Task: estimate the DFT (r2SCAN) result for ZnInAlS<sub>4</sub> (I-4) (remark: signs depend on the cell's orientation).
Answer: second-harmonic coefficient (d14) 10.8 pm/V and second-harmonic coefficient (d31) 2.37 pm/V

Task: estimate the DFT (r2SCAN) result for Ag<sub>2</sub>GeTeO<sub>6</sub> (R3) (remark: signs depend on the cell's orientation).
Answer: second-harmonic coefficient (d33) -7.32 pm/V, second-harmonic coefficient (d31) -1.22 pm/V, second-harmonic coefficient (d22) -0.65 pm/V and second-harmonic coefficient (d11) 0.14 pm/V

Task: estimate the DFT (r2SCAN) result for InAl3P4 (P-43m) (remark: signs depend on the cell's orientation).
Answer: second-harmonic coefficient (d14) 24.6 pm/V

Q: What does DFT (r2SCAN) give for ZnBe<sub>3</sub>Se<sub>4</sub> (P-43m) (remark: signs depend on the cell's orientation)?
A: The second-harmonic coefficient (d14) is 6.18 pm/V.

Q: What does DFT (r2SCAN) give for LaYO3 (C2) (remark: signs depend on the cell's orientation)?
A: The second-harmonic coefficient (d16) is -0.65 pm/V, the second-harmonic coefficient (d23) is 0.25 pm/V, the second-harmonic coefficient (d22) is 0.19 pm/V and the second-harmonic coefficient (d14) is 0.00 pm/V.

Q: What does DFT (r2SCAN) give for Al(OH)3 (P212121) (remark: signs depend on the cell's orientation)?
A: The second-harmonic coefficient (d14) is -0.16 pm/V.

Task: estimate the DFT (r2SCAN) result for SeS<sub>2</sub> (C2) (remark: signs depend on the cell's orientation).
Answer: second-harmonic coefficient (d14) 10.8 pm/V, second-harmonic coefficient (d23) 6.83 pm/V, second-harmonic coefficient (d22) 5.30 pm/V and second-harmonic coefficient (d16) -0.55 pm/V

Task: estimate the DFT (r2SCAN) result for mullite-type Al<sub>5</sub>O<sub>6</sub>(BO<sub>3</sub>) (remark: signs depend on the cell's orientation).
Answer: second-harmonic coefficient (d31) -0.28 pm/V, second-harmonic coefficient (d32) 0.23 pm/V and second-harmonic coefficient (d33) -0.02 pm/V

Q: What does DFT (r2SCAN) give for SbP3O9 (C2221) (remark: signs depend on the cell's orientation)?
A: The second-harmonic coefficient (d14) is -0.40 pm/V.

Task: estimate the DFT (r2SCAN) result for CdZnTeSe (Cc) (remark: signs depend on the cell's orientation).
Answer: second-harmonic coefficient (d32) 43.1 pm/V, second-harmonic coefficient (d31) -42.9 pm/V, second-harmonic coefficient (d11) -6.15 pm/V, second-harmonic coefficient (d13) -3.79 pm/V, second-harmonic coefficient (d12) 0.52 pm/V and second-harmonic coefficient (d33) -0.16 pm/V

Q: What does DFT (r2SCAN) give for Mg<sub>3</sub>Se<sub>2</sub>S (Cc) (remark: signs depend on the cell's orientation)?
A: The second-harmonic coefficient (d33) is -2.97 pm/V, the second-harmonic coefficient (d11) is 2.06 pm/V, the second-harmonic coefficient (d12) is -2.05 pm/V, the second-harmonic coefficient (d32) is 1.47 pm/V, the second-harmonic coefficient (d31) is 1.46 pm/V and the second-harmonic coefficient (d13) is -0.01 pm/V.

Q: What does DFT (r2SCAN) give for TeS<sub>2</sub> (C2) (remark: signs depend on the cell's orientation)?
A: The second-harmonic coefficient (d22) is 201 pm/V, the second-harmonic coefficient (d16) is -75.3 pm/V, the second-harmonic coefficient (d23) is 67.5 pm/V and the second-harmonic coefficient (d14) is -20.6 pm/V.

Task: estimate the DFT (r2SCAN) result for ZnIn<sub>2</sub>Se<sub>3</sub>S (P1) (remark: signs depend on the cell's orientation).
Answer: second-harmonic coefficient (d33) -1.41 pm/V, second-harmonic coefficient (d11) -0.85 pm/V, second-harmonic coefficient (d16) -0.48 pm/V and second-harmonic coefficient (d22) 0.02 pm/V

Q: What does DFT (r2SCAN) give for ZnGa<sub>2</sub>Se<sub>2</sub>S<sub>2</sub> (C2) (remark: signs depend on the cell's orientation)?
A: The second-harmonic coefficient (d16) is 24.5 pm/V, the second-harmonic coefficient (d23) is -24.0 pm/V, the second-harmonic coefficient (d22) is 1.82 pm/V and the second-harmonic coefficient (d14) is 1.11 pm/V.

Q: What does DFT (r2SCAN) give for NaBe<sub>2</sub>(BO<sub>3</sub>)F<sub>2</sub> (C2) (remark: signs depend on the cell's orientation)?
A: The second-harmonic coefficient (d22) is 0.58 pm/V, the second-harmonic coefficient (d23) is -0.47 pm/V, the second-harmonic coefficient (d14) is 0.23 pm/V and the second-harmonic coefficient (d16) is -0.08 pm/V.

Task: estimate the DFT (r2SCAN) result for CsHoSiS<sub>4</sub> (P2<sub>1</sub>2<sub>1</sub>2<sub>1</sub>) (remark: signs depend on the cell's orientation).
Answer: second-harmonic coefficient (d14) -0.71 pm/V